DFT results

As1 Ba2 In2 P3 Sr1 (No. 8) was studied in r2SCAN meta-GGA, where its formation energy per atom equals -1.00 eV atom⁻¹. Bi1 Br6 Cd1 Cs1 (No. 149) was studied in HSE06 hybrid DFT, where its formation energy per atom equals -1.21 eV atom⁻¹. Cr1 F6 Na1 (No. 225) was studied in r²SCAN-L (remark: doubtful: it includes the strain energy of another functional's geometry), where its formation energy per atom equals -2.47 eV atom⁻¹. Ti4SiC2S (P-6m2) was studied in r2SCAN meta-GGA, where its formation energy per atom equals -1.17 eV atom⁻¹. Within BEEF-vdW, Au1 In2 Ni1 (No. 164) (remark: doubtful: it includes the strain energy of another functional's geometry) is found to have a formation energy per atom of -0.12 eV atom⁻¹. Within N12, Ag1 Rh2 Sr6 (No. 162) (remark: doubtful: it includes the strain energy of another functional's geometry) is found to have a formation energy per atom of 0.03 eV atom⁻¹. ordered Cs₀.₈K₀.₂Au (No. 123) was studied in r2SCAN meta-GGA, where its formation energy per atom equals -0.36 eV atom⁻¹. Ag1 Ru1 Ti4 (No. 123) was studied in r²SCAN+D3(BJ)-ATM, where its formation energy per atom equals -0.30 eV atom⁻¹.